Simulation summary

| formula | symmetry | case | theory | interchain binding energy (HSE06+TS) [meV/Å] |
|---|---|---|---|---|
| hexagonal HgO | P3121, #152 | scheme: MBD-FI, parts: chains | HSE06+TS (on r2SCAN+D4's structures) | 208 |